According to r²SCAN+rVV10, Sr2Ba2P2O [I4/mmm] has a √⟨u_c²⟩ of Ba at 298 K of 0.100 angstrom, an rms vibrational amplitude of barium in a direction perpendicular to c at 298 K of 0.131 angstrom, a √⟨u_c²⟩ of Sr at 298 K of 0.129 angstrom, an rms vibrational amplitude of strontium in a direction perpendicular to c at 298 K of 0.102 angstrom, a √⟨u_c²⟩ of P at 298 K of 0.092 angstrom and an rms vibrational amplitude of phosphorus in a direction perpendicular to c at 298 K of 0.108 angstrom. According to r²SCAN+U, Ru4MnBa10O20 [I4/mmm] has a √⟨u_c²⟩ of Ba at 298 K of 0.073 angstrom, an rms vibrational amplitude of barium in a direction perpendicular to c at 298 K of 0.081 angstrom, a √⟨u_c²⟩ of Mn at 298 K of 0.062 angstrom, an rms vibrational amplitude of manganese in a direction perpendicular to c at 298 K of 0.061 angstrom, a √⟨u_c²⟩ of Ru at 298 K of 0.059 angstrom and an rms vibrational amplitude of ruthenium in a direction perpendicular to c at 298 K of 0.055 angstrom. At the r²SCAN level, BaSe2O5 [P2_1/c] shows an rms displacement of O along the a axis at 298 K of 0.128 angstrom, a root mean square displacement (RMSD) of O along the crystallographic b axis at 298 K of 0.137 angstrom and a √⟨u_c²⟩ of O at 298 K of 0.130 angstrom. According to r²SCAN, K2Se2O7 [C2/c] has an rms displacement of K along the a axis at 298 K of 0.155 angstrom, a root mean square displacement (RMSD) of K along the crystallographic b axis at 298 K of 0.159 angstrom, a √⟨u_c²⟩ of K at 298 K of 0.143 angstrom, an rms displacement of Se along the a axis at 298 K of 0.116 angstrom, a root mean square displacement (RMSD) of Se along the crystallographic b axis at 298 K of 0.127 angstrom and a √⟨u_c²⟩ of Se at 298 K of 0.123 angstrom.